| Formula | Symmetry | System | Functional | Remark | Result |
|---|---|---|---|---|---|
| monoclinic hafnium dioxide | P2₁/c | Li_Hf, total spin moment of 0 μB in the -1 charge state and 1 μB in the -2 charge state, with a metastable structure in the -2 charge state | DD-r²SCAN | one charge is never the lowest (negative U); the carrier changes its orbital on the way; one vibration describes it poorly; from an extrapolated curve; such barriers missed their lab check, and real ones can be far lower | classical capture barrier from the configuration-coordinate curves (electron capture at charge -1) 0.00 eV; Marcus capture barrier (electron capture at charge -1) 0.03 eV |
| elemental silicon-I | - | As_Si-Cᵢ associate, total spin moment of 0 μB in the +1 charge state and 1 μB in the 0 charge state, with a metastable structure in the 0 charge state | r2SCAN meta-GGA | from an extrapolated curve; such barriers missed their lab check, and real ones can be far lower | classical capture barrier from the configuration-coordinate curves (hole capture at charge 0) 0.21 eV |
| beta-trisilicon tetranitride | - | Cr_Si, total spin moment of 3 μB in the -1 charge state and 4 μB in the -2 charge state | DD-r²SCAN | such barriers missed their lab check, and real ones can be far lower | classical capture barrier from the configuration-coordinate curves (electron capture at charge -1) 0.83 eV; Marcus capture barrier (electron capture at charge -1) 0.68 eV |